Computed values

Formula	Symmetry	Case	Functional	Result
zincblende indium monophosphide	F-43m	P–vacancy defect pair (P_In–Vac_In), defect charge of -1	DFT-r2SCAN	Bader partial charge q on one phosphorus atom lying 1.1 Å from the defect center -0.36 e; Bader partial charge q on one phosphorus atom lying 2.1 Å from the defect center 0.04 e; P Bader charge (mean of 2 atoms, 3.0 Å from defect centre) -0.65 e; P Bader charge (mean of 2 atoms, 3.1 Å from defect centre) -0.56 e; In Bader charge (mean of 2 atoms, 3.4 Å from defect centre) 0.81 e; In Bader charge (mean of 2 atoms, 3.5 Å from defect centre) 0.79 e
zinc-blende GaP	F-43m	Mg on Ga's site, charge -1	DFT-r2SCAN	P Bader charge (mean of 4 atoms, 2.5 Å from defect centre) -1.04 e; Ga Bader charge (mean of 11 atoms, 3.9 Å from defect centre) 0.80 e